Simulation summary

With DFT (r2SCAN), we obtain for TlY2Ta3O12 in P2/c (partner: Ag(111)) a work of adhesion Wad on Ag(111) (r2SCAN) of 0.94 J/m^2, a wetting ratio with the silver (111) surface calculated using the r²SCAN meta-GGA of 0.52 and an interfacial energy with Ag(111) (r2SCAN) of 0.47 J/m^2.